DFT results

Formula & Space group & Theory & Result \\
\hline
CdCs$_2$GeS$_4$ & I$\bar{4}$ & DFT-r2SCAN & calculated minimum direct band gap 2.636 eV \\
Sc3TiIr4 & P4/mmm & SCAN & N(E) within ~0.2 eV of E$_F$ 0.381 states/eV per atom \\
hexagonal CdTe & - & AM05 & minimum optical phonon frequency ω$_{min}$ at the Γ point (imaginary modes negative) 29.16 1/cm \\
Ti2WPd3Ge3 & Amm2 & DFT-r2SCAN & V/N 15.4 A^3/atom \\